DFT results

crystal	case	theory	remark	result
bond-breaking step MoO<sub>2</sub>F<sub>2</sub>* → MoOF<sub>2</sub>* + O* on boron-precovered molybdenum (110), 23.2 B nm⁻²	lateral cell area: 1.12 nm²	optB88-vdW//rev-vdW-DF2	the same calculation in rev-vdW-DF2 missed its lab check on clean surfaces' barriers	energy of the activated complex relative to the reactant in the gas phase -1.21 eV
WI<sub>2</sub> adsorbed on Si-terminated t-WSi<sub>2</sub>(112)	-	RPBE//rev-vdW-DF2	the same calculation in rev-vdW-DF2 missed its lab check; some starts fell apart, so it may be short-lived	reaction energy of formation from solid tungsten, gaseous HI and gaseous H<sub>2</sub> -2.10 eV